Calculated properties

* non-crystalline InGaZnO4 formed by cooling at 270 kelvin per picosecond, Zn atom (bonded to 4 O; 3.74 Å from the defect) at an O vacancy (charge 0; the missing O was bonded to 1 In and 2 Zn; nearest metals Zn at 1.4 Å, In at 1.7 Å, Zn at 1.8 Å, In at 3.2 Å and Zn at 3.5 Å): r²SCAN (remark: such values missed their lab check; a learned potential made the glass; the structure isn't a minimum in HSE06) quadrupole coupling C_Q of ⁶⁷Zn 21.9 MHz, field-gradient asymmetry η 0.37